[PBEsol ΔSCF on r²SCAN+rVV10 geometries] hydrogen-passivated Si(110) surface with one H per outermost Si atom, Xe atom (no bond to the surface) of reacted XeF2 (split into Xe (with no bond to the surface) and 2 × F (on Si)), coverage 0.80 per nm² (remark: not checked against measurements; other products may be lower): XPS chemical shift of Xe 3d5/2 vs. Xe bonded to 2 F in XeF₂(g) = -4.44 eV
[HSE06 ΔSCF on r²SCAN+rVV10 geometries] amorphous HfO2 with 6.7 OH per nm², Xe atom (no bond to the surface) of reacted XeF2 (split into Xe (with no bond to the surface) and 2 × F (on Hf)), coverage 0.84 per nm² (remark: not checked against measurements; one small patch, and a learned potential made the glass; other products may be lower): XPS chemical shift of Xe 3d5/2 vs. Xe bonded to 2 F in XeF₂(g) = -5.23 eV
[PBEsol ΔSCF on r²SCAN+rVV10 geometries] clean (100) facet of the cubic polymorph of TaN (distorted structure), Xe atom (bonded to Ta of the surface) of reacted XeF2 (split into Xe (on Ta) and 2 × F (on Ta)), coverage 0.65 per nm² (remark: not checked against measurements; the thin slab distorts; the surface is metastable, as it has a lower form; the slab is probably too thin, so it may be 0.4 eV off; other products may be lower): ΔBE(Xe 3d5/2) vs. Xe bonded to 2 F in gas-phase XeF₂, after adding the work function Φ of the adsorbate-free surface = -4.81 eV
[PBEsol ΔSCF on r²SCAN+rVV10 geometries] Ru(0001), with a full layer of H in fcc hollows, Xe atom (no bond to the surface) of reacted XeF2 (split into Xe (with no bond to the surface), F (on Ru) and HF (with H from the slab, with no bond to the surface)), coverage 0.99 per nm² (remark: not checked against measurements; other products may be lower): ΔBE(Xe 3d5/2) vs. Xe bonded to 2 F in gas-phase XeF₂, after adding the work function Φ of the adsorbate-free surface = -4.81 eV
[PBEsol ΔSCF on r²SCAN+rVV10 geometries] clean TiN(100), Xe atom (bonded to Ti of the surface) of reacted XeF2 (split into Xe (on Ti) and 2 × F (on Ti)), coverage 0.86 per nm² (remark: not checked against measurements; other products may be lower; the hole is probably overscreened in this small cell): ΔBE(Xe 3d5/2) vs. Xe bonded to 2 F in gas-phase XeF₂, after adding the work function Φ of the adsorbate-free surface = -5.38 eV
[PBEsol ΔSCF on r²SCAN+rVV10 geometries] (0001) face of SiC (4H polytype) in which every outermost silicon atom carries one hydrogen atom, Xe atom (no bond to the surface) of reacted XeF2 (split into Xe (with no bond to the surface), HF (with H from the slab, with no bond to the surface) and F (on Si)), coverage 1.02 per nm² (remark: not checked against measurements; other products may be lower): XPS chemical shift of Xe 3d5/2 vs. Xe bonded to 2 F in XeF₂(g) = -4.36 eV
[r²SCAN ΔSCF on r²SCAN+rVV10 geometries] bare (0001)-oriented cobalt surface, Xe atom (no bond to the surface) of reacted XeF2 (split into Xe (with no bond to the surface) and 2 × F (on Co)), coverage 1.19 per nm² (remark: not checked against measurements; other products may be lower): ΔBE(Xe 3d5/2) vs. Xe bonded to 2 F in gas-phase XeF₂, after adding the work function Φ of the adsorbate-free surface = -4.63 eV, xenon 3d5/2 chemical shift (initial-state part, relative to xenon bonded to 2 F in XeF₂ vapour, after adding the work function of the surface without adsorbates) = -2.57 eV, final-state (FS) term of the Xe 3d5/2 CLS (ref. Xe bound to 2 F in XeF₂ gas, adsorbate-free surface WF added) = -2.06 eV
[PBEsol ΔSCF on r²SCAN+rVV10 geometries] hydroxylated α-cristobalite SiO₂(101) (single silanols, 4.9 OH/nm²), Xe atom (in FXe; bonded to F, and to O of the surface) of reacted XeF2 (split into FHOXe (with OH from the slab, with no bond to the surface) and F (on Si)), coverage 0.61 per nm² (remark: not checked against measurements; other products may be lower; less sure, as electrons probably drifted into a level that the hole pulls down): XPS chemical shift of Xe 3d5/2 vs. Xe bonded to 2 F in XeF₂(g) = -1.51 eV
[PBEsol ΔSCF on r²SCAN+rVV10 geometries] bare Ir(111), Xe atom (bonded to Ir of the surface) of reacted XeF2 (split into Xe (on Ir) and 2 × F (on Ir)), coverage 0.98 per nm² (remark: not checked against measurements; other products may be lower): ΔBE(Xe 3d5/2) vs. Xe bonded to 2 F in gas-phase XeF₂, after adding the work function Φ of the adsorbate-free surface = -4.80 eV
[r²SCAN ΔSCF on r²SCAN+rVV10 geometries] amorphous Al₂O₃ with 7.2 F atoms/nm², Xe atom (no bond to the surface) of reacted XeF2 (split into Xe (with no bond to the surface) and 2 × F (on Al)), coverage 0.90 per nm² (remark: not checked against measurements; one small patch, and a learned potential made the glass; the surface is metastable, as it has a lower form; other products may be lower): XPS chemical shift of Xe 3d5/2 vs. Xe bonded to 2 F in XeF₂(g) = -3.74 eV, ΔBE_initial(Xe 3d5/2) vs. Xe bonded to 2 F in XeF₂(g) = -3.06 eV, final-state component ΔE_final of the Xe 3d5/2 shift from Xe bonded to 2 F in XeF₂ gas = -0.68 eV